Simulation summary

CsTbZnSe3 (Cmcm) was studied in r2SCAN+rVV10, where its shortest Zn–Se distance equals 2.43 angstrom, its shortest Tb–Se distance equals 2.86 angstrom and its shortest Cs–Se distance equals 3.60 angstrom.

silver chromium diselenide (R3̄m) was studied in DFT-r2SCAN, where its shortest Cr–Se distance equals 2.57 angstrom and its shortest Ag–Se distance equals 2.88 angstrom.

Y₆RuIn₃ (P2₁/m) was studied in DFT-r2SCAN, where its shortest Y–Ru distance equals 2.82 angstrom and its shortest Y–In distance equals 3.09 angstrom.

Within r2SCAN+rVV10, CdSb4Se7 (P-3m1) is found to have a shortest Sb–Se distance of 2.78 angstrom and a shortest Cd–Se distance of 2.82 angstrom.